First-principles data

formula & space group & method & remark & energy of mixing from Ti2NbIn and Ti2HfIn in the P4/mmm structure [meV/atom] \\
\hline
Ti$_{6}$Hf$_{2}$NbIn$_{3}$ & No. 65 & optB86b-vdW & doubtful: it includes the strain energy of another functional's geometry & 5.939 \\